[DFT (PBEsol)] D019 Ni₃Zr, (101̄0) face, NM calculation: workfunction = 3.95 eV
[r2SCAN meta-GGA] ErPt2Si in Pnma, (100) surface: workfunction = 2.95 eV
[r2SCAN meta-GGA] TaB (tantalum monoboride) in #63, (001) face: workfunction = 3.60 eV; vs experiment: TaB (Cmcm): work function 2.9 eV
[r2SCAN meta-GGA] CoFe₄ in #139, (101) face: workfunction = 3.88 eV
[r2SCAN meta-GGA] AlFe₂ in #164, (011̄2) face: workfunction = 4.29 eV
[r2SCAN meta-GGA] Hf9W4B in P63/mmc, (11-20) surface: workfunction = 3.41 eV
[r2SCAN meta-GGA] NdCo9Ga4 in I4/mcm, (001) surface: workfunction = 3.59 eV
[r2SCAN meta-GGA] IrCr₂ in #227, (311) face, NM calculation: workfunction = 4.62 eV
[r2SCAN meta-GGA] Sn₂Ca₅ in #66, (112) face: workfunction = 3.12 eV
[r2SCAN meta-GGA] Zr₅ScN₆ in #12, (131) face: workfunction = 2.02 eV
[r2SCAN meta-GGA] Cu₆SrSi₂ in #123, (112) face: workfunction = 4.15 eV
[r2SCAN meta-GGA] Ga₃IrTi₂ in #194, (112̄0) face: workfunction = 4.24 eV